Computed values

intermetallic Mg2ZrFeRh4 (P4/mmm, #123), magnesium-site lithium (site 1 of 2), 1 in 8 by PET-OMat-S (machine-learned potential) => substitution energy 0.57 eV
moncheite (platinum ditelluride), platinum-site phosphorus, 1 in 9 by PBEsol (remark: doubtful) => substitution energy 1.40 eV